Calculations on bromide of Millon's base (Hg2NBr) with DFT-PBEsol yield a hole effective mass (harmonic mean over directions) of 0.741 m₀.

With MVS, we obtain for MgTaVO6 [Cm, monoclinic] (remark: doubtful) a conduction-band effective mass of 3.31 m₀.

With DFT (LDA), we obtain for SnSc2Se2Te2 [P1] (remark: doubtful: it includes the strain energy of another functional's geometry) a formation energy of -1.02 eV/atom.

With WC, we obtain for AuBGeS4 [I-4] (on the lattice of AgBGeS4) (remark: doubtful) a conduction-band effective mass of 0.24 m₀.